Calculated properties

Within r²SCAN, trigonal Ga$_5$SbN$_4$As$_2$ (No. 156) (keeping the Ga$_5$AlN$_4$As$_2$ lattice) is found to have a density of states within about 0.4 eV of the Fermi energy of 0.173 states/eV per atom. Within rVV10, trigonal Ta$_2$Re$_2$SeTe$_7$ (No. 156) (external pressure of 1.5 GPa) is found to have a density of states within about 0.4 eV of the Fermi energy of 0.750 states/eV per atom. trigonal HfW$_5$N$_6$ (No. 162) was studied in LDA, where its density of states within about 0.4 eV of the Fermi energy equals 0.430 states/eV per atom. trigonal HfZr$_3$Ti$_2$N$_6$ (No. 164) (uniaxially strained by +3% along [11$\bar{2}$0]) was studied in PBE, where its density of states within about 0.4 eV of the Fermi energy equals 0.350 states/eV per atom. cubic NbMo (No. 221) was studied in rev-vdW-DF2, where its density of states within about 0.4 eV of the Fermi energy equals 0.649 states/eV per atom. Within PBEsol, NbRu3O8 (Cmmm) is found to have a density of states within about 0.4 eV of the Fermi energy of 0.523 states/eV per atom. Zr$_3$AlC$_2$ MAX phase (No. 194) was studied in PBE, where its density of states within about 0.4 eV of the Fermi energy equals 0.296 states/eV per atom. Within PBE, GaAlNSb (P3m1) (remark: doubtful) is found to have a density of states within about 0.4 eV of the Fermi energy of 0.280 states/eV per atom. Within LDA+U, orthorhombic W$_2$TiVO$_8$ (No. 71) ((001) in-plane biaxial strain of +2.4%, no out-of-plane cell relaxation) (remark: not the ground state) is found to have a density of states within about 0.4 eV of the Fermi energy of 0.270 states/eV per atom, a spin polarisation of the electronic states near the Fermi level of 5.50 % and a maximum atom-resolved spin moment of 2.012 μB. hexagonal VMnFe$_4$ (No. 187) was studied in PBEsol (remark: doubtful: the average over energy may be far from the value at the Fermi level itself, and can even change the other way), where its density of states within about 0.4 eV of the Fermi energy equals 1.394 states/eV per atom and its spin polarisation of the electronic states near the Fermi level equals 0.64 %. Within PBE, monoclinic Fe$_8$Co$_5$Ni$_3$ (No. 10) (under biaxial strain of -0.8% in the (001) plane) is found to have a density of states within about 0.4 eV of the Fermi energy of 0.976 states/eV per atom, a spin polarisation of the electronic states near the Fermi level of -67.11 %, a maximum atom-resolved spin moment of 2.738 μB, an E(ε) − E(0) of 1.309 meV atom⁻¹ and a direction-averaged in-plane stress σ$_{ip}$ (positive for tension) of -1.887 GPa. CrTaTe4 (P2/m) (non-spin-polarized) was studied in r2SCAN+rVV10, where its density of states within about 0.4 eV of the Fermi energy equals 0.743 states/eV per atom. Within PBEsol, trigonal Ta$_4$CN (No. 149) (under biaxial strain of -1.6% in the (11$\bar{2}$0) plane) is found to have a density of states within about 0.4 eV of the Fermi energy of 0.318 states/eV per atom, an E(ε) − E(0) of 11.74 meV atom⁻¹ and a direction-averaged in-plane stress σ$_{ip}$ (positive for tension) of -8.954 GPa. Within r2SCAN+D3(BJ), monoclinic WSTe (No. 6) is found to have a density of states within about 0.4 eV of the Fermi energy of 0.241 states/eV per atom. Ca2CdGe (Fmmm) was studied in WC, where its density of states within about 0.4 eV of the Fermi energy equals 0.400 states/eV per atom. Within LDA, orthorhombic HfTi$_3$Si$_8$ (No. 38) (under biaxial strain of -2% in the (100) plane) is found to have a density of states within about 0.4 eV of the Fermi energy of 0.268 states/eV per atom. Within LDA, hexagonal CuCoS$_2$ (No. 187) is found to have a density of states within about 0.4 eV of the Fermi energy of 0.855 states/eV per atom, a spin polarisation of the electronic states near the Fermi level of -38.61 % and a maximum atom-resolved spin moment of 1.493 μB. GeSi3C3Sn (Pm) (+0.75% uniaxial strain along [001]) was studied in TPSS, where its density of states within about 0.4 eV of the Fermi energy equals 0.089 states/eV per atom. Au2PdIn3Sn6 (Cm) (-1.5% biaxial strain in the (100) plane) was studied in PBEsol, where its density of states within about 0.4 eV of the Fermi energy equals 0.428 states/eV per atom, its E(ε) − E(0) equals 2.043 meV atom⁻¹ and its direction-averaged in-plane stress σ$_{ip}$ (positive for tension) equals -0.919 GPa. orthorhombic NbW$_2$MoTe$_8$ (No. 25) was studied in rev-vdW-DF2 (remark: doubtful), where its density of states within about 0.4 eV of the Fermi energy equals 0.309 states/eV per atom. Within PBE, rhombohedral MnCo (No. 166) (uniaxially strained by +1% along [11$\bar{2}$0]) is found to have a density of states within about 0.4 eV of the Fermi energy of 1.639 states/eV per atom, a spin polarisation of the electronic states near the Fermi level of 4.90 %, a maximum atom-resolved spin moment of 0.573 μB, an E(ε) − E(0) of 1.130 meV atom⁻¹ and a tension-positive uniaxial stress of 3.533 GPa. trigonal Sb$_4$Al$_2$N$_3$As$_3$ (No. 156) (keeping the In$_4$Al$_2$N$_3$As$_3$ lattice) was studied in PBEsol, where its density of states within about 0.4 eV of the Fermi energy equals 0.364 states/eV per atom. Within revPBE, La5Bi3 (P63/mcm) (remark: doubtful) is found to have a density of states within about 0.4 eV of the Fermi energy of 1.084 states/eV per atom. Within PBE, monoclinic TiPt$_3$SSe$_7$ (No. 6) (external pressure of 2 GPa) is found to have a density of states within about 0.4 eV of the Fermi energy of 0.245 states/eV per atom. Within LDA, Nb2S3Se (P3m1) (P3m1 order with 20% unlike pairs) (remark: doubtful) is found to have a density of states within about 0.4 eV of the Fermi energy of 0.686 states/eV per atom. Within PBEsol, tetragonal Pb$_4$FeRuTa$_2$O$_{12}$ (No. 139) (uniaxially strained by -3% along [100]) is found to have a density of states within about 0.4 eV of the Fermi energy of 0.181 states/eV per atom, a spin polarisation of the electronic states near the Fermi level of -58.30 %, a maximum atom-resolved spin moment of 3.471 μB, an E(ε) − E(0) of 7.216 meV atom⁻¹ and a tension-positive uniaxial stress of -6.106 GPa. Within vdW-DF-cx, trigonal ZrTi$_2$N$_3$ (No. 164) (P$\bar{3}$m1 ordered phase, 17% dissimilar pairs) is found to have a density of states within about 0.4 eV of the Fermi energy of 0.376 states/eV per atom and an E$_{rel}$ (reference: P$\bar{3}$m1 ordering, 33% unlike pairs) of 1.347 meV atom⁻¹. orthorhombic FeAl$_6$ (No. 63) was studied in MS2, where its density of states within about 0.4 eV of the Fermi energy equals 0.319 states/eV per atom. Within r²SCAN, WCuAl10 (R-3) is found to have a density of states within about 0.4 eV of the Fermi energy of 0.454 states/eV per atom. orthorhombic Mg$_3$CoSi$_2$O$_8$ (No. 26) was studied in PBEsol (remark: doubtful), where its density of states within about 0.4 eV of the Fermi energy equals 0.260 states/eV per atom and its spin polarisation of the electronic states near the Fermi level equals -99.96 %. Within vdW-DF-C09, monoclinic CoPtNi$_6$Si$_4$ (No. 6) (uniaxially strained by +1.6% along [010]) is found to have a density of states within about 0.4 eV of the Fermi energy of 0.457 states/eV per atom. trigonal NiCu$_7$In$_4$ (No. 164) (external pressure of 8 GPa) was studied in revTPSS, where its density of states within about 0.4 eV of the Fermi energy equals 0.253 states/eV per atom.